First-principles data

Cs₄Au₃NH₂ (space group Amm2) / r²SCAN+rVV10 / calculated band-gap energy 1.4 eV
gamma-manganese dioxide (space group C2/m) / derived from the filling of voids (a learned potential's choice of filling) / Li insertion capacity 100 mAh/g
Li2CaGeO4 (space group Pc) / r2SCAN meta-GGA / net magnetic moment μ 0.0 μB/atom
VSe2I2 (space group C2/m) / r²SCAN+rVV10 / crystallographic density Dx 5.23 g/cm3 / energy above the convex hull of competing phases 43 meV/atom / E_coh per atom 3.15 eV per atom
KBaCu2Te4 (space group I4mm) / r2SCAN meta-GGA / V/N 30 Å^3/atom
Tl₂ZnBr₄ (space group P4₂/mcm) / DD-r²SCANH with spin-orbit coupling / calculated band-gap energy 4.2 eV
cobalt antimony sulfide (CoSbS) (space group P2₁3) / r2SCAN meta-GGA / r2SCAN electronic dielectric constant 20.73
Ce3U2O10 (space group C2/m) / r²SCAN+U / calculated band-gap energy 0.0 eV
AgAuSe₂ (space group P2₁/c) / HSE06 hybrid DFT / calculated Eg^dir 0.52 eV / crystallographic density Dx 8.22 g/cm3 / energy above the convex hull of competing phases 36 meV/atom
KFePdF6 (space group Pmna) / r²SCANh / E_f -2.4 eV per atom
LuAgSe₂ (space group P3̄m1) / r2SCAN meta-GGA / crystallographic density Dx 7.87 g/cm3 / energy above the convex hull of competing phases 10 meV/atom / E_coh per atom 4.41 eV per atom; vs observed: LuAgSe2 (orthorhombic, AgErSe2 type, P212121): density 7.64 g/cm³ (X-ray density)
L12 Ni₃Sn (space group Pm3̄m) / DFT (PBE) / net magnetic moment μ 0.0 μB/atom
(P3N3Br6)(Br2) (space group P1) / HSE06 hybrid DFT / calculated band-gap energy 3.7 eV
Tl3TaSe4 (space group I-43m) / HSE06 hybrid DFT / calculated band-gap energy 2.7 eV
Sr3SnTeS7 (space group R3c) / r²SCANh / V/N 32 Å^3/atom
cesium tetrachloromercurate (Cs₂HgCl₄) (space group I4/mmm) / r²SCAN+rVV10 / energy above the convex hull of competing phases -1 meV/atom